DFT results

formula; space group; system; functional; mean outward NN displacement Δr around the defect [Å]; greatest distance moved by any host atom [Å]
RuCuAl4; R-3m; neutral Cu vacancy, 24-atom cell; PBEsol; -0.007; 0.015
HfZr3N4; C2/m; neutral Hf vacancy, 32-atom cell; PBEsol; 0.113; 0.138
Ga2In2AsSb3; R3m; As_In^0 (site 2 of 2), calculated in a cell of 32 atoms; r2SCAN; -0.005; 0.043
Zr4C3N; Pm-3m; V_Zr^0 (next to 6 C), calculated in a cell of 32 atoms; PBE; 0.080; 0.080
Sc3AlN4; Pm-3m; neutral Sc vacancy, 32-atom cell; PBEsol; 0.088; 0.116
Ca2Pt3O8; R-3m; neutral O vacancy (3-fold site), 26-atom cell; LDA; -0.067; 0.070
TiSrO3; Amm2; V_Ti^0, calculated in a cell of 30 atoms; PBEsol; 0.094; 0.174
Ge3Si7; Cm; neutral Si vacancy (site 2 of 7), 30-atom cell; PBE; -0.237; 0.381
Zn2MgO3; P63mc; V_Zn^0 (site 1 of 2), calculated in a cell of 48 atoms; r2SCAN; 0.187; 0.208
Al4CuMn; I422; Mn_Al^0, calculated in a cell of 24 atoms; PBE; -0.025; 0.096
PbSnMg4O8; F-43m; V_O^0 (next to 3 Mg and 1 Pb), calculated in a cell of 28 atoms; PBE; 0.069; 0.267
Mg3Zn5S8; Pm; neutral S vacancy (site 6 of 8), 32-atom cell; r2SCAN; -0.164; 0.626
Mo2NbTi; C2/m; Ti_Mo^0, calculated in a cell of 32 atoms; PBE; 0.010; 0.101
ZrSc2SrO6; Pmc21; V_Sc^0, calculated in a cell of 40 atoms; PBEsol; 0.137; 0.322
GeSb2STe3; R3m; V_Ge^0, calculated in a cell of 28 atoms; rev-vdW-DF2; -0.149; 0.197
TaSiC2; P3m1; V_Si^0 (site 1 of 2), +1.5% biaxial strain in the (0001) plane of the ordered structure, 32-atom supercell; PBE; 0.224; 0.269